[SCAN+rVV10] Cd₈SeTe₇ (Pmm2): formation energy = -0.46 eV per atom
[GW (G0W0@r2SCAN)] Cd₂HgZn₂Te₅ (I4̄m2): theoretical band gap = 1.56 eV
[r2SCAN meta-GGA] MnCo₂B₄ (Immm), spins parallel: largest spin moment on one atom = 2.054 μB
[LAK] Ti₄N₃ (I4/mmm), at 10 GPa: density of states within about 0.2 eV of the Fermi level = 0.514 states/eV per atom
[rVV10] GeH₃Cl (Cmc2₁): mean electron effective mass = 0.50 electron masses
[HISS] Rh₃Ni₃Ru₂Al₈ (P4/mmm), +0.5% biaxial strain in the (001) plane: volume = 12.5 Å³ per atom
[EAM (force field)] TiCo₃Pd₅ (Imm2): volume = 14.0 Å³ per atom
[r2SCAN meta-GGA] VMo₃B₄ (Pm): lattice constant a = 4.474 Å, lattice constant b = 3.054 Å, lattice constant c = 5.865 Å, density = 7.918 g/cm³, mean distance to the nearest neighbour = 2.055 Å